Simulation summary

Crystal	System	Theory	Remark	Result
Si(110), with one H on each top Si atom	etch step (*Si)(*SiH)SiF2 + HF(g) → (*Si)SiF3 + *SiH2 (HF breaking the Si-Si chain bond; once the site has reacted with 1 HF), 1.25 nm² cell	HSE06-D3(BJ)//r2SCAN+rVV10 with a CCSD(T) cluster correction	r2SCAN+rVV10 missed its lab check on barriers	reaction barrier measured from the adsorbed initial state 1.60 eV; transition state energy E_TS referenced to the free reactants 1.37 eV; backward barrier 2.01 eV
α-cristobalite SiO2(101) with 4.9 single silanols per nm²	reaction O-Sn(NMe2)3* + OH → O-Sn(NMe2)2(OH)* + NMe2 (ligand's substitution by a radical; following O-H* + Sn(NMe2)4 → O-Sn(NMe2)3* + HNMe2; the grafted Sn is bonded to one O of the surface), 1.63 nm² cell	HSE06-D3(BJ)//r2SCAN+rVV10	not checked against measurements; an electron probably moves on adsorption; the saddle may be that of another motion; the surface has already gained unpaired spins	activation energy with respect to the adsorbed reactant 0.27 eV; E_a,overall incl. desorption (largest energy increase from any state to a later one) 0.72 eV